Ba3Sc4O9 [R-3m], start: r²SCAN by G₀W₀@r²SCAN → least direct gap by G0W0 from r2SCAN 5.65 eV, excess of the least direct gap over the band gap by G0W0 from r2SCAN 0.30 eV
TlBiPo2 [No. 194], start: r²SCAN by G₀W₀@r²SCAN → least direct gap by G0W0 from r2SCAN 0.51 eV, excess of the least direct gap over the band gap by G0W0 from r2SCAN 0.02 eV
RbNaSiF6 [No. 216], start: r²SCAN by G₀W₀@r²SCAN → least direct gap by G0W0 from r2SCAN 12.67 eV, excess of the least direct gap over the band gap by G0W0 from r2SCAN 0.00 eV
scheelite LuNbO4 [I41/a] by G₀W₀@r²SCAN → least direct gap by G0W0 from r2SCAN 5.94 eV, excess of the least direct gap over the band gap by G0W0 from r2SCAN 0.10 eV
CsIrS2 [No. 166], start: r²SCAN by G₀W₀@r²SCAN → least direct gap by G0W0 from r2SCAN 2.31 eV, excess of the least direct gap over the band gap by G0W0 from r2SCAN 0.21 eV
Cs2CuSb [No. 63], start: r²SCAN by G₀W₀@r²SCAN → least direct gap by G0W0 from r2SCAN 2.00 eV, excess of the least direct gap over the band gap by G0W0 from r2SCAN 0.00 eV
scandium oxysulfide [No. 194] by G₀W₀@r²SCAN → least direct gap by G0W0 from r2SCAN 4.33 eV, excess of the least direct gap over the band gap by G0W0 from r2SCAN 0.46 eV
K5NaP2 [P-6m2] by G₀W₀@r²SCAN → least direct gap by G0W0 from r2SCAN 1.16 eV, excess of the least direct gap over the band gap by G0W0 from r2SCAN 0.15 eV
Cs2KAlAs2 [Ibam], start: r²SCAN by G₀W₀@r²SCAN → least direct gap by G0W0 from r2SCAN 1.95 eV, excess of the least direct gap over the band gap by G0W0 from r2SCAN 0.00 eV
Si2O3(OH)2 [No. 5], start: r²SCAN by G₀W₀@r²SCAN → least direct gap by G0W0 from r2SCAN 9.64 eV, excess of the least direct gap over the band gap by G0W0 from r2SCAN 0.03 eV
Cs2RbBr3 [P4/mmm], start: r²SCAN by G₀W₀@r²SCAN → least direct gap by G0W0 from r2SCAN 7.28 eV, excess of the least direct gap over the band gap by G0W0 from r2SCAN 0.03 eV
Zr3N4 [Pnma] by G₀W₀@r²SCAN → least direct gap by G0W0 from r2SCAN 0.57 eV, excess of the least direct gap over the band gap by G0W0 from r2SCAN 0.00 eV; vs measured: Zr3N4 (cubic (c-Zr3N4), I-43d): band gap = 1.6 eV
Tl2HgGeTe4 [No. 121], start: r²SCAN by G₀W₀@r²SCAN → least direct gap by G0W0 from r2SCAN 0.91 eV, excess of the least direct gap over the band gap by G0W0 from r2SCAN 0.36 eV
SmZnPO [No. 166] by G₀W₀@r²SCAN (remark: 4f levels left out) → least direct gap by G0W0 from r2SCAN 2.30 eV, excess of the least direct gap over the band gap by G0W0 from r2SCAN 0.02 eV
cadmium metaborate [No. 40], start: r²SCAN by G₀W₀@r²SCAN → least direct gap by G0W0 from r2SCAN 6.36 eV, excess of the least direct gap over the band gap by G0W0 from r2SCAN 0.16 eV
lithium aluminum telluride [No. 122], start: r²SCAN by G₀W₀@r²SCAN → least direct gap by G0W0 from r2SCAN 3.74 eV, excess of the least direct gap over the band gap by G0W0 from r2SCAN 0.00 eV